Simulation summary

[HISS] β-gallium oxide, substitutional phosphorus on the oxygen site, on the O site with 3 Ga neighbours at a mean 1.91 Å, net spin 0 μB at charge +1 and 1 μB at charge 0, in a metastable form at charge +1 (remark: a lower electronic state was found; one charge is never the lowest (negative U); one vibration describes it poorly; from an extrapolated curve; such barriers missed their lab check, and real ones can be far lower): classical capture barrier from the configuration-coordinate curves (electron capture at charge +1) = 0.29 eV, Marcus capture barrier (electron capture at charge +1) = 0.10 eV
[HISS] 2H-tungsten disulfide, interstitial hydrogen atom, net spin 0 μB at charge +1 and 1 μB at charge 0, in a metastable form at charge +1 (remark: one vibration describes it poorly; such barriers missed their lab check, and real ones can be far lower): classical capture barrier from the configuration-coordinate curves (hole capture at charge 0) = 0.17 eV
[DD-r2SCAN] Si2N2O (Cmc21), Cr on Si's site, net spin 3 μB at charge -1 and 4 μB at charge -2 (remark: such barriers missed their lab check, and real ones can be far lower): classical capture barrier from the configuration-coordinate curves (electron capture at charge -1) = 0.38 eV, Marcus capture barrier (electron capture at charge -1) = 0.31 eV
[HISS] 4H-silicon carbide, complex of substitutional magnesium on the silicon site and substitutional titanium on the silicon site, on the hexagonal site of Si and the quasi-cubic site of Si, net spin 3 μB at charge +1 and 2 μB at charge 0 (remark: the spin is unsure; the pair isn't bound at some charges; such barriers missed their lab check, and real ones can be far lower): classical capture barrier from the configuration-coordinate curves (hole capture at charge 0) = 0.00 eV, Marcus capture barrier (hole capture at charge 0) = 0.00 eV